DFT results

Crystal, Space group, System, Method, Remark, Result
rutile TiO2 with 2 Mg for Ti and 2 O vacancies in 8 formula units, -, "lowest arrangement found, stress-free, space group P1", DD-PBE0 on r2SCAN+rVV10 geometries, not checked against measurements; the rutile cell is probably only metastable, calculated band-gap energy 4.43 eV
adsorbed CH3CHCHCH2 on Mo(110), -, -, rev-vdW-DF2, -, net atoms-in-molecules (AIM) charge of the adsorbate -0.88 e; ΔΦ_ads at an area of 1.12 nm² per adsorbate -0.73 eV; harmonic ν_max of the adsorbate 3056 cm-1
beta-Si3N4, P63/m, "Mg–Si complex (Mg_Si–Si_N), charge -2, C1 but nearly Cs symmetry, local vibrational mode: the highest of 4 found about its light atoms, mostly of atoms other than the defect's Mg", DFT-r2SCAN, further local modes may be missing, harmonic wavenumber shift Δν for ¹⁵N-for-¹⁴N substitution at one nitrogen atom 1.88 Å from the defect's magnesium -31.1 cm-1
quartz (SiO2), P3221, "C–S complex (C_Si–S_O), charge 0, atom: Si with 3 O at 1.61 to 1.62 Å and 1 S at 2.09 Å, 2.1 Å from the defect", PBEsol ΔSCF on r2SCAN geometries, such values missed their lab check; the frozen core may make Si's shifts 10 to 20% too large, ΔEB(Si 2p) relative to the perfect crystal -0.37 eV
gaseous AlMe(AsH3)⁺, -, "doublet, cation of: (arsine)(methyl)aluminium", ωB97X-D3(BJ), -, zero point energy (ZPE) 1.643 eV
gaseous RuEt(CO)2, -, name: dicarbonyl(ethyl)ruthenium, ωB97M-V//ωB97X-D3(BJ), -, Ru 4d component of the MO emptied upon vertical ionization 84 %; O 2p component of the MO emptied upon vertical ionization 7 %; C 2p component of the MO emptied upon vertical ionization 6 %; √⟨r²⟩ of the orbital emptied upon vertical ionization 1.4 Å
a bilayer of MoSSe (Se-Mo-S from the bottom) on WSe2 in AbA BcB stacking, -, "sites lettered from the bottom, anions in capitals, strained to a common lattice", rev-vdW-DF2 in Quantum ESPRESSO on VASP's geometries, not checked against measurements; a Janus layer's step is sensitive to this code's pseudopotentials, potential step (top vacuum minus bottom vacuum) -752.8 mV
neutral B atom interacting with a neutral F atom in vacuum, -, "lowest electronic state found, relative to the separate atoms", scalar-relativistic LDA, not checked against measurements, interatomic potential at 0.05 Å 9366.6 eV; interatomic potential at 0.07 Å 6005.3 eV; interatomic potential at 0.1 Å 3610.5 eV; interatomic potential at 0.125 Å 2548.8 eV; interatomic potential at 0.15 Å 1873.5 eV; interatomic potential at 0.2 Å 1098.3 eV
elementary step cyclo[C(CH2CH3)(SiCl2)CHCHCHCH]* → C5H4Et* + SiCl2* on the silicon-terminated CoSi2(111) surface, -, -, RPBE//rev-vdW-DF2, -, activation energy (Ea) relative to the adsorbed reactant state 0.48 eV
amorphous In-Zn oxide (In:Zn = 1:1), -, "O atom (bonded to 4 Zn; 3.68 Å from the defect) at interstitial H (charge +1; as a hydroxyl; nearest metals Zn at 2.5 Å, Zn at 2.6 Å, Zn at 2.6 Å, Zn at 2.7 Å and Zn at 2.7 Å)", DFT-r2SCAN, such values missed their lab check; a learned potential made the glass; the structure isn't a minimum in HSE06; includes a lasting rearrangement of the glass, ¹⁷O C_Q -1.15 MHz; asymmetry ηQ of the quadrupole coupling tensor 0.72
ScRu2, P63/mmc, r2SCAN structure, r2SCAN + Boltzmann transport with a constant mean free path, this method missed its lab check; a component's sign depends on the scattering that is assumed; so anisotropic that a polycrystal's value can lie far from the mean, "ordinary low-field Hall coefficient RH for B ∥ a at 295 K (negative for electrons) 2.16 ×10⁻¹⁰ m³/C; normal Hall coefficient at 295 K in a weak magnetic field parallel to c (negative for n-type conduction) -1.23 ×10⁻¹⁰ m³/C; low-field ordinary Hall constant at 295 K, averaged over field directions (positive if hole-like) 1.03 ×10⁻¹⁰ m³/C"
CH3CH(CH3)NC(CH3)NC(CH3)CH3(a) → CH3CH(CH3)NC(CH3)NC(CH2)CH3(a) + H(a) on NiAl(110)-Al/Ni, -, -, RPBE//rev-vdW-DF2, "the reactant is unbound in this method, so this means little", activation energy (Ea) relative to the adsorbed reactant state 0.83 eV
monoclinic HfO2, P21/c, "Y on Hf's site, net spin 2 μB at charge +1 and 1 μB at charge 0", DD-r2SCAN + one-dimensional multiphonon theory with HSE06 coupling, "the same atoms are lower as another defect; the carrier changes its orbital on the way; the host also self-traps holes; from an extrapolated curve; such values missed their lab check badly, and real capture can be far faster", "direct multiphonon hole capture cross-section at 300 K, charge state 0 2.6e-15 cm²"
neutral Ca atom interacting with a neutral Rb atom in vacuum, -, "lowest electronic state found, the interaction energy over the bare nuclei's repulsion", scalar-relativistic r2SCAN, not checked against measurements, φ(r = 2 Å) 0.00110; φ(r = 2.2 Å) 0.000719; φ(r = 2.4 Å) 0.000494; φ(r = 2.6 Å) 0.000352; φ(r = 2.8 Å) 0.000252; φ(r = 3 Å) 0.000177
Si, Fd-3m, "interstitial gold at a coherent (111) twin boundary, charge +1, relative to its lowest site in the bulk", PBEsol on rescaled r2SCAN geometries (VASP), not checked against measurements, site energy at 1.4 Å from the fault center with 6 Si neighbors -0.129 eV
Co, Fm-3m, "free-standing (100) slab, 0.69 nm thick,, 4 atomic layers", r2SCAN on rescaled PBEsol geometries, a lower magnetic state may have been missed, largest local magnetic moment on any atom 1.98 μ_B; min. on-site moment μ_min (negative if antiparallel to μ_max) 1.85 μ_B; summed site magnetic moments Σm_i per 4-atom cell 7.66 μ_B